Simulation summary

- h-BN in P6_3/mmc, H interstitial next to C replacing N: HSE06 (remark: C_N–H_i(-2) is lower with its parts further apart) transition level above valence band (0/-2) 4.91 eV, transition level below conduction band (0/-2) 0.64 eV
- AlSiP3 in Pnma, (100) slab, 3 P termination above Al2Si2: r2SCAN empty surface states below conduction bottom 0.18 eV, tensile surface stress averaged over directions 1.1 N/m
- Na5Pr4Si4O16F in I-4, vacancy on the F sublattice: r2SCAN with HSE06 band edges (remark: 4f levels left out) transition level above valence band (+1/0) 4.89 eV, transition level below conduction band (+1/0) 1.35 eV, transition level above valence band (0/-1) 5.68 eV, transition level below conduction band (0/-1) 0.56 eV
- Mn2CrO5 in P-1, (-322) slab, Mn2CrO5 termination above Mn2CrO5: r2SCAN outer atoms move out from slab middle (Cr) -0.29 Å
- SiC in P3m1, vacancy on the Si sublattice, site 1b at 1/3 2/3 0.2: r2SCAN with HSE06 band edges unpaired electrons (charge +2) 0.00, unpaired electrons (charge +1) 1, unpaired electrons (charge 0) 0.00, unpaired electrons (charge -1) 3, unpaired electrons (charge -2) 2
- rock salt BaO, (210) slab, BaO termination above BaO: r2SCAN tensile surface stress averaged over directions 0.4 N/m
- C in Fd-3m, substitutional Ge next to substitutional Al: HSE06 (remark: shallow levels aren't counted) highest stable charge 1 e, lowest stable charge -1 e
- CaCo2As2 in I4/mmm, (001) slab, a half-occupied layer of Ca termination above As: r2SCAN outer atoms move out from slab middle (Ca) -0.35 Å